r2SCAN run on ordered MgSiPSb0.5As0.5 (space group P1) finished: orientationally averaged effective hole mass (harmonic average) = 0.297 m_e, maximum phonon frequency at Γ (simulation cell) = 463.1 cm-1, mixing energy relative to MgSiPAs and MgSiPSb in the Cc structure = 9.941 meV per atom
HSE06 run on Mg5ZnTe6 (space group P-31m), under uniaxial strain of +2% in the [0001] direction finished: calculated lowest direct band-gap energy E_dir = 0.601 eV, strain energy per atom = 2.738 meV per atom, uniaxial stress (+ tensile, − compressive) = 1.708 GPa
HSE06 run on ZrZnNi4 (space group F-43m), 2.5 GPa finished: electronic density of states near the Fermi level (within about 0.2 eV) = 0.440 states/eV per atom
PBEsol run on Cs2RbKCl2F2 (space group P2/m) finished: average electron effective mass = 0.45 m_e
PET-OMAD-S (machine-learned potential) run on TiMo3B4 (space group Pmm2) finished: V/N = 10.1 A^3/atom
PBEsol run on ordered In0.5Ga0.5YN2 (space group R3m) (remark: without LO-TO splitting) finished: highest Γ-point phonon frequency = 644 cm-1
PET-OMat-S (machine-learned potential) run on ScCuOSe (space group P4/nmm) finished: Voigt–Reuss–Hill shear modulus = 30.39 GPa, E_VRH = 81.64 GPa, elastic stiffness constant C11 = 176.2 GPa, elastic stiffness constant C12 = 57.36 GPa, elastic stiffness constant C13 = 52.26 GPa, elastic stiffness constant C33 = 118.9 GPa
HSE06 run on rhombohedral SrUO4 finished: calculated lowest direct band-gap energy E_dir = 3.905 eV
HSE06 run on PbBiO2F (space group P2_1/m), under uniaxial strain of -0.75% in the [001] direction finished: calculated bandgap energy = 3.26 eV
PBEsol+DMFT run on Zr3NiO (space group Cmcm) finished: largest persistent d-electron local moment in the paramagnet = 0.050 μB, maximum instantaneous local moment of a d shell = 1.059 μB, ratio of the quasiparticle effective mass to the band mass = 1.057
PBEsol run on SrTe (space group P6_3/mmc), 3 GPa finished: V/N = 34.1 A^3/atom
r2SCAN run on LaZrPt2Ge2 (space group P-3m1) finished: calculated bandgap energy = 0.00 eV
HISS run on Ti5Al2 (space group C2/m) finished: V/N = 16.4 A^3/atom
PET-OMat-S (machine-learned potential) run on Zr3Ti3Si2P (space group P-62m) finished: elastic stiffness constant C44 = 102.3 GPa, Voigt-Reuss-Hill Poisson ratio ν_VRH = 0.250, longitudinal sound velocity v_l (polycrystalline) = 6.778 km/s, S-wave velocity of the polycrystalline material = 3.912 km/s, θ_D from elastic constants = 500.9 K
r2SCAN run on SnPtTe4 (space group P2/m) finished: ΔH_f = -0.15 eV atom⁻¹
LDA run on Sc2C (space group R-3m) finished: electronic density of states near the Fermi level (within about 0.4 eV) = 0.783 states/eV per atom